Calculated properties

## pair of neutral Lu atoms in vacuum, lowest electronic state found
scalar-relativistic r2SCAN results
highest occupied orbital energy (0.4 Å apart): -2.96 eV
highest occupied orbital energy (0.45 Å apart): -2.56 eV
highest occupied orbital energy (0.5 Å apart): -4.93 eV
highest occupied orbital energy (0.6 Å apart): -5.98 eV
highest occupied orbital energy (0.7 Å apart): -5.03 eV
highest occupied orbital energy (0.8 Å apart): -4.59 eV

## InSb (F-43m) with Mg replacing 3.12% of the In atoms (4.5×10²⁰ cm⁻³), periodic array of neutral dopants, at the undoped r2SCAN+rVV10 lattice, no spin-orbit coupling
TASK on r2SCAN geometries results
remark: the same calculation in HSE06 missed its lab check
theoretical change in the band gap (undoped host with as many holes in jellium): 0.003 eV
rise of the absorption edge (undoped host with as many holes in jellium): 0.410 eV
optical effective mass (undoped host with as many holes in jellium): 0.364 m_e
unscreened plasma energy (undoped host with as many holes in jellium): 1.31 eV

## germanium, hydrogen–vacancy complex (H_i–V_Ge), at the measured lattice, charge -2, spin 1/2, about Cs symmetry, nucleus: Ge with 4 Ge at 2.45 to 2.46 Å, 4.31 Å from the atom with the most spin, mean of 2 alike
HSE06 results
remark: probably depends on the cell's size; sensitive to the k-mesh
net spin on the atom (in its Voronoi cell): 0.017 electrons
net s spin on the atom (in its PAW sphere): 0.001 electrons
net p spin on the atom (in its PAW sphere): 0.009 electrons

## hydroxylated α-Al2O3(0001) (15.3 bridging OH/nm²), ordered monolayer of the silanetriol C11H27NO3Si (O-H* + R-Si(OH)3 → O-Si(OH)2R* + H2O, R = 11-aminoundecyl)
optB88-vdW on rev-vdW-DF2 geometries results
remark: not checked against measurements; the silanes aren't cross-linked; a small difference, which magnifies errors
reaction energy per added molecule (on going from 3.41 to 5.11 per nm², negative if favourable): -0.5 eV

## monoclinic HfO2 (P21/c), Zr on Hf's site next to Zr on Hf's site, charge -1, spin 1/2, about C1 symmetry, nucleus: Hf with 7 O at 2.05 to 2.24 Å, 3.43 Å from the atom with the most spin
HSE06 results
remark: hardly checked against measurements for such a metal; the isotropic part lacks core polarization
isotropic ¹⁷⁷Hf hyperfine coupling a: 16.0 MHz
axial ¹⁷⁷Hf hyperfine coupling b (A∥ = a + 2b): -0.72 MHz

## clean Si(001)-2×1 whose outermost atomic layer is Ge, neutral S atom on Si's site, 2.36 nm² cell
r2SCAN+rVV10 results
remark: its electronic state is in doubt; the dopant has lost some of that site's bonds
mean length of the S atom's bonds to the host (in the sixth atomic layer): 2.33 Å

## hexagonal lanthanum(III) oxide (P-3m1, trigonal), substitutional scandium on the lanthanum site (Sc_La), charge -1, spin 1/2, about Cs symmetry, nucleus: La with 7 O at 2.36 to 2.84 Å, 5.34 Å from the atom with the most spin
PBEsol on HSE06 geometries results
remark: hardly checked against measurements for such a metal; the cell is far too small for this state; the orbital term is left out, and may be large; the isotropic part lacks core polarization
isotropic ¹³⁹La hyperfine coupling a: -3.00 MHz
axial ¹³⁹La hyperfine coupling b (A∥ = a + 2b): 3.94 MHz

## clean Ge(111)-2×2 adatom surface, neutral Sb atom on Ge's site, 1.66 nm² cell
RPBE//r2SCAN+rVV10 results
remark: r2SCAN+rVV10 missed its lab check; its electronic state is in doubt
segregation energy from the sixth atomic layer to the second atomic layer (negative if favourable): -0.57 eV